According to GGA-PBEsol, orthorhombic strontium palladium oxide (Sr2PdO4) in Cmmm, #65 has a compression modulus of 96 GPa.
According to r²SCAN+D3(BJ), triclinic I8BrCl3 in P1, #1 has a volumetric mass density of 4.108 g/cm^3, a ⟨dNN⟩ of 2.659 Å, a lattice parameter along the a axis of 7.225 Å, a b-axis lattice constant of 7.302 Å, a unit cell dimension c of 9.587 Å and a nearest-neighbor distance averaged over Br atoms of 2.540 Å.